{"compound": "In-Zn-O in the amorphous phase (In:Zn at. ratio 1:2)", "system": "Zn atom (bonded to 4 O; 3.51 Å from the defect) at an O vacancy (charge 0; the missing O was bonded to 2 In and 2 Zn; nearest metals Zn at 1.7 Å, In at 1.8 Å, In at 2.1 Å, Zn at 2.9 Å and Zn at 3.5 Å)", "method": "HSE06 on r²SCAN geometries", "remark": "such values missed their lab check; a learned potential made the glass; it may ionize in a larger cell", "⁶⁷Zn C_Q [MHz]": -13.1}
{"compound": "Hf0.5Zr0.5O2 (polar orthorhombic, No. 29) doped with In and Ta on 6.25% and 6.25% of the cation sites respectively", "system": "stress-free, one quasi-random Hf14Zr14In2Ta2O64 cell, lowest unconstrained path found for polarization reversal in 32 formula units", "method": "HSE06 on r²SCAN+rVV10 geometries", "remark": "not checked against measurements", "switching barrier Eb [meV per formula unit]": 60.7}
{"compound": "Zr(NMe2)4 adsorbed on fluorinated α-Al2O3(0001), with 15.3 bridging F per nm²", "system": "coverage 0.73 per nm², intact", "method": "r²SCAN+rVV10", "remark": "not checked against measurements", "ΔE_ads (negative means binding) [eV]": -0.59}
{"compound": "Sn at the coincidence interface of Cu(111) with Ta-terminated rock-salt TaN(111)", "system": "one solute atom per 0.72 nm², matched at 13:9 surface cells, rotated by 13.9°, TaN strained by -2.3% and -2.3%", "method": "r2SCAN", "remark": "not checked against measurements; an idealized interface, with no sites tried inside the TaN; the partner has distorted; the conductor would break within itself first", "E_seg,FS (solute, bulk Cu substitutional site to TaN fracture surface, negative if bound) [eV]": -1.78}
{"compound": "gaseous Mo(CO)3⁻", "system": "anion of: tricarbonylmolybdenum", "method": "ωB97M-V//ωB97X-D3(BJ)", "spin degeneracy of the electronic ground state": 2}
{"compound": "carbon", "space_group": "P63/mmc, hexagonal", "system": "graphitic structure, in shear on (0001) along [1-100], other stresses relaxed", "method": "r²SCAN+rVV10", "effective elastic constant of the slowest sound wave at shear strain γ = 6.1% [GPa]": 1.9}
{"compound": "amorphous SiO2 surface with OH at an areal density of 4.1 nm⁻²", "system": "C atom (in C3H10N, which has no bond to the surface; bonded to 3 H and N; one of 3 alike) of reacted NMe3 (turned into C3H10N (with H from the slab, with no bond to the surface)), coverage 0.69 per nm²", "method": "HSE06 ΔSCF on r²SCAN+rVV10 geometries", "remark": "its lab check passed, but had no case like this; one small patch, and a learned potential made the glass; the surface is metastable, as it has a lower form; other products may be lower", "C 1s core-level binding energy (CLBE, from the surface's pre-adsorption vacuum level, aligned to one measured peak) [eV]": 292.26}
{"compound": "4H-silicon carbide", "system": "W incorporated on the Si sublattice (W_Si), on the quasi-cubic site of Si, net spin 0 μB at charge +2 and 1 μB at charge +1", "method": "HISS + one-dimensional multiphonon theory with HSE06 coupling", "remark": "other routes probably dominate; such values missed their lab check badly, and real capture can be far faster", "direct multiphonon hole capture cross-section at 300 K, charge state +1 [cm²]": 7.9e-22}
{"compound": "rock-salt MgO supercell with 4 of its 16 Mg atoms replaced by Be", "system": "one quasi-random cell, (001) film clamped to the lattice of TiN, space group P1, pseudocubic axes a ≤ b", "method": "LDA", "remark": "the same calculation in PBEsol on the r2SCAN+rVV10 structure missed its lab check", "optical dielectric constant along the a axis": 3.15, "bb component of the electronic dielectric tensor": 3.16, "electronic (ion-clamped) permittivity along c": 3.13}
{"compound": "reaction Ir(C2H4)2(Cp)* → Ir(cyclo[CCHCHCHCH])(C2H4)2* + H* on Ir(211) precovered with 5.5 H per nm²", "system": "1.82 nm² cell", "method": "harmonic transition-state theory on RPBE//rev-vdW-DF2", "remark": "may be too fast, as any rise to the separated fragments isn't counted; the reactant is unbound in this method, so this means little", "decadic logarithm of the forward rate coefficient in s⁻¹ at 200 °C": 4.5, "decadic logarithm of the forward rate coefficient in s⁻¹ at 300 °C": 6.1, "decadic logarithm of the forward rate coefficient in s⁻¹ at 400 °C": 7.3}
{"compound": "gaseous WF5(NMe3)", "system": "name: pentafluoro(trimethylamine)tungsten", "method": "ωB97M-V//ωB97X-D3(BJ)", "remark": "not checked against measurements", "adiabatic EA [eV]": 1.77}
{"compound": "reaction Ru(cyclo[CCHCHCHCH])(Cp)* → Ru(Cp)* + cyclo[CCHCHCHCH]* on Ru(10-15)", "method": "harmonic transition-state theory on rev-vdW-DF2", "remark": "this method missed its lab check on barriers", "decadic logarithm of the forward rate coefficient in s⁻¹ at 200 °C": 4.2, "decadic logarithm of the forward rate coefficient in s⁻¹ at 300 °C": 5.7, "decadic logarithm of the forward rate coefficient in s⁻¹ at 400 °C": 6.8, "log10 of the reverse rate coefficient in s⁻¹ per surface site at 300 °C, for unit coverages of the reacting species": -2.3}
{"compound": "amorphous InGaZnO4 (cooled at 3 K/ps)", "system": "Ga atom (bonded to 4 O; 2.72 Å from the defect) at interstitial H (charge -1; as a hydroxyl; nearest metals Ga at 2.4 Å, In at 2.6 Å, Ga at 2.7 Å, Ga at 2.9 Å and Zn at 3.1 Å)", "method": "r2SCAN", "remark": "not checked against measurements; a learned potential made the glass; metals trap two of the electrons, and in HSE06 such forms are almost never as stable as charge +1; without the cell's charged background, about 0.2 eV higher per unit of positive charge; with the core hole its sign may differ", "Ga 1s binding energy shift in the initial-state approximation, relative to the Ga mean in the pristine film [eV]": -0.09, "Ga 1s BE shift (initial state only, same atom, defective minus pristine) [eV]": -0.36}
{"compound": "reaction Si2Cl6* → 2 SiCl3* on Ni/Si-terminated NiSi(111) precovered with 2.6 Si per nm²", "system": "1.16 nm² cell", "method": "rev-vdW-DF2", "remark": "this method missed its lab check on clean surfaces' barriers; only an estimate, as no saddle converged", "energy barrier for the surface reaction from the adsorbed initial state [eV]": 1.15, "energy of the activated complex relative to the reactant in the gas phase [eV]": 0.62}
{"compound": "sublimation 1/2 Ga2(NHtBu)2Cl4(s) → GaC4Cl2H10N(g)", "system": "molecular crystal, space group P21/c, 2 formula units per primitive cell", "method": "rev-vdW-DF2", "remark": "this method missed its lab check on differences between like compounds; probably too high, as the crystal has no thermal expansion or disorder; a very soft mode may overstate the entropy and pressure", "ΔS_sub(298 K, 1 bar) [J/(mol K)]": 229}
{"compound": "aminated monoclinic HfO2(001), with 3.8 bridging NH2 and 3.8 bridging OH per nm²", "system": "etch step HBr(g) → Br (on 1 Hf) + H (on 1 O) (HBr splitting its H-Br bond, starting over Hf and O), 1.06 nm² cell", "method": "rev-vdW-DF2//r²SCAN+rVV10", "remark": "not checked against measurements; the surface is metastable, as it has a lower form", "energy of reaction, separated reactants to product [eV]": -1.25}
{"compound": "gas-phase dissociative ionization e⁻ + Mo(cod)(CO)3 → Mo(cod)(CO)2⁺ + CO + 2 e⁻", "system": "cod: 1,5-cyclooctadiene", "method": "B2GP-PLYP-D3(BJ)//ωB97X-D3(BJ)", "remark": "not checked against measurements", "minimum energy thermochemically required for the reaction at 0 K [eV]": 8.60}
{"compound": "gas-phase dissociation SiMe3(acac) → SiMe2(acac) + CH3", "system": "acac: acetylacetonato", "method": "PBE0-D3(BJ)//ωB97X-D3(BJ)", "remark": "not checked against measurements", "BDE at 0 K [eV]": 1.73}
{"compound": "the gas-phase dissociative ionization e⁻ + Co(O)H → CoH + O⁺ + 2 e⁻", "method": "r²SCAN-D4//ωB97X-D3(BJ)", "remark": "not checked against measurements", "minimum energy thermochemically required for the reaction at 0 K [eV]": 18.11}
{"compound": "Ga-Zn-O in the amorphous phase (Ga:Zn at. ratio 1:1)", "system": "Ga atom (with a share of the trapped electrons; neighbours O at 1.87, 1.94 and 2.11 Å; nearest metal Zn at 2.39 Å; 1.45 Å from the defect) at an O vacancy (charge 0; the missing O was bonded to 1 Ga and 2 Zn; nearest metals Ga at 1.4 Å, Zn at 1.6 Å, Zn at 2.2 Å, Ga at 3.1 Å and Ga at 3.5 Å)", "method": "r2SCAN", "remark": "such values missed their lab check; a learned potential made the glass", "⁷¹Ga NMR quadrupolar coupling parameter C_Q [MHz]": -37.7, "EFG asymmetry parameter η": 0.86}
{"compound": "otherwise H-covered Si(001)-2×1", "system": "band of the Si-H stretch of SiH2 bonded to C and Ge (2 modes per cell) at the reacting site after the step SiH3CH3(g) → SiH2CH3* + H* (at the two atoms of one dimer (bare Ge and bare Ge)), 2.4 nm² cell", "method": "PBEsol", "remark": "the product may have lower forms", "bond length averaged over the stretching bonds [Å]": 1.502}
{"compound": "parallel bilayer WS2 on the sliding pathway with initial state AbA BcB and final state AbA CaC", "system": "under a vertical pressure of 4 GPa, sites lettered from the bottom, anions in capitals", "method": "LDA", "remark": "not checked against measurements", "lattice constant set equal to that of the freestanding monolayer [Å]": 3.131, "Δ(V_vac,top − V_vac,bottom) [mV]": 275.8, "magnitude of ΔP_2D/2 on switching (out-of-plane dipole per unit area) [pC/m]": 1.221, "potential energy barrier for sliding one layer over the other [meV per unit cell]": 44.00, "interlayer sliding barrier per unit area [meV Å⁻²]": 5.183, "peak interlayer shear stress τ_max [MPa]": 1446}
{"compound": "bare CoSi2(111), ending in a Si-Co-Si trilayer", "method": "RPBE ΔSCF on r²SCAN+rVV10 geometries", "remark": "its lab check passed, but had no case like this", "bulk Si 2p3/2 binding energy (interior line, referenced to the Fermi level, calibrated to one measured line) [eV]": 99.50}
{"compound": "gaseous Rh(CNMe)", "system": "name: (methyl isocyanide)rhodium", "method": "CCSD(T)//ωB97X-D3(BJ)", "remark": "not checked against measurements", "vertical ionisation energy (VIE) [eV]": 6.66, "first adiabatic ionization energy [eV]": 6.60, "adiabatic EA [eV]": 1.07, "VDE (anion) [eV]": 1.39}
{"compound": "CH3C(N)NH2(ads) → CH3C(N)NH(ads) + H(ads) on CoAl(110) with mixed Al/Co termination", "method": "r²SCAN+rVV10//rev-vdW-DF2", "remark": "the same calculation in rev-vdW-DF2 missed its lab check; the slab's lower magnetic state isn't used", "energy barrier for the surface reaction from the adsorbed initial state [eV]": 1.03}
{"compound": "hydrogen-passivated (2×1) reconstruction of the silicon (001) surface, outside the reaction site", "system": "reaction Si2H5* → SiH* + SiH4(g) (elimination from an adsorbed fragment; the group's SiH3 leaves with one of its own H atoms) at the two atoms of one dimer (Ge-Si2H5 and Ge-H), 2.36 nm² cell", "method": "r²SCAN+rVV10", "ZPE correction to the activation barrier, measured from the start of the path [eV]": -0.05, "ZPE contribution to the reaction energy, taken to the separated products [eV]": -0.06}
{"compound": "interstitial H in amorphous In-Ga oxide (In:Ga = 3:1)", "system": "180-atom sample no. 2", "method": "HSE06", "remark": "a learned potential made the glass; not checked against measurements; the RPA puts such levels lower in energy", "(+1/-1) transition level below the conduction band minimum (most stable site for each charge state, hydride only for charge -1) [eV]": -1.16, "energy of the conduction band minimum relative to the (+1/-1) transition level, between each charge state's most favourable site [eV]": -0.85}
{"compound": "F-atom loss on electron ionization of gaseous IrH2F2 (products: IrH2F⁺ + F + 2 e⁻)", "method": "PBE0-D3(BJ)//ωB97X-D3(BJ)", "remark": "not checked against measurements", "minimum energy thermochemically required for the reaction at 0 K [eV]": 13.56}
{"compound": "Cl-atom loss on electron ionization of gaseous NiCl(OH) (products: Ni(OH)⁺ + Cl + 2 e⁻)", "method": "r²SCAN-D4//ωB97X-D3(BJ)", "remark": "not checked against measurements", "minimum energy thermochemically required for the reaction at 0 K [eV]": 12.78}
{"compound": "pristine molybdenum (110) substrate", "system": "surface Mo atom (bonded to 10 Mo, and to C of the adsorbate; 0.1 Å above the adsorbate-free surface's top heavy atom; one of 2 alike) beside intact adsorbed 3-hexyne, coverage 0.89 per nm²", "method": "r²SCAN on r²SCAN+rVV10 geometries", "ground-state Bader charge of Mo [e]": 0.29, "Bader atomic charge q(Mo) in the core-hole final state, hole charge counted [e]": -0.17}
{"compound": "aqueous [Ni(C2H6NO)(H2O)4]⁺", "system": "octahedral, triplet, ligand bound by 1 alcohol O and 1 amine N; ligand, in any protonation state: ethanolamine", "method": "ωB97M-V/SMD//B3LYP-D4 with no outer waters", "IAO-derived charge on the nickel atom [e]": 1.35, "intrinsic atomic orbital charge on the ethanolamine ligand [e]": -0.67, "IAO group charge averaged over the water ligands [e]": 0.08, "q_IAO(most positive H) [e]": 0.431, "spin density condensed to the nickel atom": 1.74}
{"compound": "rhodium", "space_group": "Fm-3m, cubic", "system": "Al–Al solute pair (both atoms on Rh lattice sites), 108-site supercell", "method": "RPBE on rescaled r²SCAN geometries", "remark": "the same calculation in r2SCAN missed its lab check on indium's pairs in Cu and Ag", "Eb of the most stable configuration found (Eb > 0 for attraction) [eV]": -0.026}